DFT results

gas-phase reaction SbH2Ph → SbH2 + Ph by PBE0-D3(BJ) => Sb-L bond length in the reactant (L = leaving ligand, bound through C) 2.146 Å, total WMBO to the leaving ligand 0.93, relaxed stretching force constant of the bond being broken 221 N/m, q$_{Bader}$(leaving ligand) in the reactant -0.36 e, electronic dissociation energy to frozen fragments 292 kJ/mol
bond scission in Co(CO)(NO)* to give Co(NO)* and CO* on the CoSi(100) slab terminated by Co and Si and precovered with silicon at 15.4 atoms/nm², periodic surface cell of 1.17 square nanometres by r2SCAN+rVV10//rev-vdW-DF2 (remark: the same calculation in rev-vdW-DF2 missed its lab check on clean surfaces' barriers; the clean surface was searched harder than the layer; the slab's lower magnetic state isn't used) => transition-state energy relative to that on the clean surface, both referenced to the gas phase 1.03 eV
elementary step CH$_3$CH(CH$_3$)CH$_3$* → CH$_3$C(CH$_3$)CH$_3$* + H* on the Ru/Si-terminated (110) surface of RuSi in the CsCl structure type by RPBE//rev-vdW-DF2 (remark: not checked against measurements) => energy of reaction with all species adsorbed separately 0.93 eV
gaseous ZrCpH⁺, doublet, cation of: (cyclopentadienyl)hydridozirconium by ωB97X-D3(BJ) => Hirshfeld charge q(Zr) 0.92 e, Hirshfeld charge of the cyclopentadienyl ligand 0.21 e, net Hirshfeld charge on the single-atom hydrogen ligand of the central zirconium -0.13 e, Hirshfeld spin population ρ$_{spin}$(Zr) 0.88, Hirshfeld spin population ρ$_s$(Cp) 0.11, Hirshfeld spin on the terminal H bound directly to the central Zr 0.00
gas-phase reaction MnCp(CO)2(OH2) → MnCp(CO)(OH2) + CO by PBE0-D3(BJ) (remark: this method missed its lab check; a ground state's spin is unsure) => enthalpy of bond dissociation at 298 K 128.9 kJ/mol, entropy of reaction, ΔS$_{rxn}$ (T = 298 K, P = 1 bar) 218 J/(mol K)
cristobalite-like GeSe$_2$ (I$\bar{4}$2d, tetragonal), Sb-on-Ge substitution by DD-RSH-CAM => nearest-neighbour Sb–Se distance, charge state +1 2.49 Å, antimony displacement from the lattice site in the +1 charge state 0.01 Å, nearest-neighbour Sb–Se distance, charge state 0 2.56 Å, antimony displacement from the lattice site in the 0 charge state 0.33 Å, nearest-neighbour Sb–Se distance, charge state -1 2.62 Å, antimony displacement from the lattice site in the -1 charge state 0.60 Å
dissociation of adsorbed CH$_3$Cl into CH$_3$* and Cl* on Si-terminated NbSi$_2$(10$\bar{1}$2) by harmonic transition-state theory on rev-vdW-DF2 (remark: this method missed its lab check on barriers) => log10(k$_f$/s⁻¹) at 200 °C 7.1, log10(k$_f$/s⁻¹) at 300 °C 8.3, log10(k$_f$/s⁻¹) at 400 °C 9.1, log10 of the reverse rate constant in s⁻¹ at 300 °C, per site at unit coverages -8.3, common logarithm of the reaction probability per molecule striking the surface from the gas at 300 °C -3.8
α-cristobalite SiO2(101) with 4.9 single silanols per nm², reaction O-Hf(OEt)3* + H2O → O-Hf(OH)(OEt)2* + EtOH (co-reactant's ligand exchange; following O-H* + Hf(OEt)4 → O-Hf(OEt)3* + EtOH; the grafted Hf is bonded to one O and one OH of the surface), 1.63 nm² cell by transition-state theory on r2SCAN+rVV10 (remark: this method missed its lab check on barriers; the products lie above the transition state) => base-10 logarithm of the rate constant (s⁻¹) at 100 °C, with the adsorbed state as the initial state 8.8, base-10 logarithm of the rate constant (s⁻¹) at 200 °C, with the adsorbed state as the initial state 9.6, base-10 logarithm of the rate constant (s⁻¹) at 300 °C, with the adsorbed state as the initial state 10.1, base-10 logarithm of the rate constant (s⁻¹) at 400 °C, with the adsorbed state as the initial state 10.4
CH$_2$CC* dissociation into CH$_2$* and C2* on Cu(111) by harmonic transition-state theory on RPBE//rev-vdW-DF2 => log10(k$_f$/s⁻¹) at 200 °C -9.1, log10(k$_f$/s⁻¹) at 300 °C -5.3, log10(k$_f$/s⁻¹) at 400 °C -2.6, log10 of the reverse rate constant in s⁻¹ at 300 °C, per site at unit coverages 7.1
a-In–Ga–Zn–O with cation ratio In:Ga:Zn = 1:3:2, O atom (neighbours Ga at 1.90 Å (which has 4 O), Ga at 2.04 Å (5 O), Zn at 2.05 Å (4 O); 2.38 Å from the defect) at an O vacancy (charge +2; the missing O was bonded to 2 In, 1 Ga and 1 Zn; nearest metals In at 2.1 Å, Ga at 2.2 Å, Zn at 2.5 Å, Zn at 3.6 Å and In at 3.6 Å), 1 eV smearing, energy calibration from the experimental ZnO peak position by LAK with a full core hole on r2SCAN geometries (remark: not checked against measurements; a learned potential made the glass) => O K-edge absorption cross section at the 1st of 3 peaks 0.95 Mb, absolute height of the 2nd of 3 peaks in the oxygen K-edge absorption spectrum 0.95 Mb, absolute height of the 3rd of 3 oxygen K-edge absorption peaks 0.33 Mb
the coincidence interface of tetragonal MoSi2(110) with Si-terminated 3C-SiC(111), matched at 4:9 surface cells, rotated by 0.1°, SiC strained by -2% and -2.3% by RPBE (remark: not checked against measurements; an idealized interface) => cleavage energy within the MoSi$_2$, with the interfacial MoSi$_2$ layer remaining attached 3.56 J/m^2
Sc dopant on the Ga sublattice at the (10$\bar{1}$0)-plane 180° domain wall in wurtzite GaN, inversion domain boundary of zigzag IDB* type, charge state 0, wall area per defect 99 Å² by HSE06 on r2SCAN+rVV10 geometries (remark: not checked against measurements) => energy of attraction between the defect and the domain wall (negative if they repel) 0.112 eV, unsigned energy difference of the defect between the two domains 0.000 eV
wurtzite GaN (P63mc), As on N's site next to interstitial H, in its lowest form at each charge by DD-r2SCAN (remark: not checked against measurements) => relaxation volume of the defect with charge -1, electron chemical potential at the VBM 20.9 Å³, relaxation volume of the defect with charge -1, electron chemical potential at the CBM 14.9 Å³, rate of change of the formation energy with equibiaxial tensile strain in (001), charge -1, Fermi level at the top of the valence band -345 meV/%, dE_f/dε for uniaxial stress ∥ [100] (ε > 0 in tension, q = -1, E$_F$ = E$_{VBM}$, min. over orientations) -117 meV/%, max. dE_f/dε over orientations (uniaxial stress ∥ [100], tensile ε > 0, q = -1, E$_F$ = E$_{VBM}$) -116 meV/%
gaseous disilazane, Si atom (bonded to 3 H and N; one of 2 alike), isolated, in vacuum by r2SCAN on r2SCAN+rVV10 geometries => Si Bader charge (ground state) 2.73 e, Bader charge of Si with the core hole (hole charge included) 2.16 e
Hf$_{0.5}$Zr$_{0.5}$O$_2$ with the monoclinic P21/c structure and dual cation substitution by Lu (12.5%) and Ta (12.5%), stress-free, Hf$_{12}$Zr$_{12}$Lu$_4$Ta$_4$O$_{64}$ SQS supercell, one configuration by DFT-LDA (remark: not checked against measurements) => energy difference from the polar Pca2_1 phase, E − E(Pca2_1) -35.3 meV per formula unit
β-Si3N4 (P63/m), interstitial Si, net spin 1 μB at charge +3 and 0 μB at charge +2, in a metastable form at charge +2 by DD-r2SCAN (remark: such values missed their lab check) => relaxation energy in charge state +3, from the equilibrium geometry of charge state +2 1.18 eV, Huang-Rhys parameter for charge state +3, from the relaxed geometry of charge state +2 19, effective phonon energy ħΩ in charge state +3, along the +3/+2 configuration coordinate 55 meV, relaxation energy in charge state +2, from the equilibrium geometry of charge state +3 1.29 eV, Huang-Rhys parameter for charge state +2, from the relaxed geometry of charge state +3 25, effective phonon energy ħΩ in charge state +2, along the +3/+2 configuration coordinate 46 meV
Cl-covered NiAl(110) at a coverage of 13.0 Cl atoms/nm², starting from the clean surface, in-plane supercell area: 0.92 nm2 by r2SCAN+rVV10 (remark: a rebuilt layer, which a real surface needn't reach) => ⟨q$_{Bader}$⟩ before modification, surface Ni sites taking up 1 added Cl -1.81 e, avg. Bader partial charge, surface Ni carrying 1 added Cl, after modification -1.17 e, average backbond length to Al before the modification for surface Ni bound to 1 of the added Cl (intact backbonds only) 2.442 Å, avg. Ni-Al back bond length, modified surface, intact bonds, surface Ni with 1 added Cl 2.448 Å
a-In–Ga–Zn–O with cation ratio In:Ga:Zn = 1:1:2, In atom (bonded to 6 O; 3.73 Å from the defect) at an O vacancy holding one H (charge +1; as H on metal; the missing O was bonded to 1 In, 1 Ga and 2 Zn; nearest metals Zn at 1.9 Å, Zn at 1.9 Å, In at 2.3 Å, Ga at 2.9 Å and Ga at 3.6 Å) by LAK on r2SCAN geometries (remark: such values missed their lab check, which had only other elements; a learned potential made the glass) => C_Q (e²qQ/h) of ¹¹⁵In -250 MHz
single Ti atom on suspended single-layer 1H-MoS$_2$ with one V_S in the top face by RPBE on r2SCAN+rVV10 geometries (remark: the same calculation in r2SCAN+rVV10 missed its lab check; the top is a crossing of two electronic states) => penetration transition-state energy vs. free atom 0.13 eV, E$_{TS}$ for penetration vs. adatom on the pristine sheet 2.21 eV
the gas-phase ion-pair formation e⁻ + Ru(C2H4)(CO)4 → Ru(C2H4)(CO)3⁻ + CO⁺ + e⁻ by r2SCAN-D4//ωB97X-D3(BJ) (remark: not checked against measurements) => 0 K thermochemical limit for the reaction 13.58 eV
Si(100)-(2×1):H with one H per dimer atom, MoO2Cl2 adsorbed on a full inhibitor layer of butylphosphonic acid (bound by BuPO3H2 + H* → PC4H10O3* + H2; 5.1 per nm²), less one molecule per cell,, 1.18 nm² periodic slab model by r2SCAN+rVV10 => minimum interatomic distance between Mo of the adsorbed molecule and O of the inhibitor layer 2.16 Å, Mo height of the precursor above the pristine layer's top heavy atom -1.9 Å
gas-phase dissociative electron attachment e⁻ + MoO2(Me-amd)2 → MoO2(Me-amd)⁻ + Me-amd, Me-amd: N,N'-dimethylacetamidinato by B2GP-PLYP-D3(BJ)//ωB97X-D3(BJ) (remark: not checked against measurements) => 0 K thermochemical limit for the reaction 2.28 eV
bare Ag(111), ordered monolayer of the thiol C8H18S (R-SH → RS* + ½ H2, R = octyl), 4.63 molecules per nm², 1 per cell by r2SCAN+rVV10 on rev-vdW-DF2 geometries (remark: not checked against measurements; without the metal adatoms that real thiolates bind) => average reaction energy per adsorbate (uncoated surface and gas as reference, negative = favourable) -1.46 eV
electron-impact ion-pair formation from gas-phase CrF$_2$ giving CrF⁺ and F⁻ by r2SCAN-D4//ωB97X-D3(BJ) (remark: not checked against measurements) => 0 K thermochemical limit for the reaction 10.17 eV